ScPb<sub>2</sub>TaO<sub>6</sub> (P4/mmm), started as Pmmm | WC | mean atomic volume: 13 Å³ per atom
antifluorite Li<sub>2</sub>Se | DFT-r2SCAN | harmonic mean of the directional hole effective masses: 0.616 mₑ
CdAs (Fm-3m) | DFT-PBE | mean atomic volume: 23 Å³ per atom
zinc-blende ZnS (F-43m) | revPBE | calculated electronic band gap: 2.3 eV [experimental value: band gap = 3.6 eV (sphalerite)]
BeZnSeTe (P3m1), -3% biaxial strain in the (0001) plane | MACE-MPA-0 (machine-learned potential) | strain-induced change in total energy: 15.67 meV per atom | ⟨σ<sub>∥</sub>⟩ (tension positive): -3.681 GPa
Ba2SrTi3O9 (Pm), +2.4% biaxial strain in the (001) plane, other dimensions held | WC (remark: doubtful) | harmonic mean of the directional hole effective masses: 1.232 mₑ
GaScAl<sub>2</sub>O<sub>6</sub> (R3), -2.25% biaxial strain in the (0001) plane, other dimensions held | AM05 | calculated smallest direct gap: 5.351 eV
NbWMo5 (Fmm2), +1.6% uniaxial strain along [001] | PET-OMAD-S (machine-learned potential) | mean atomic volume: 16 Å³ per atom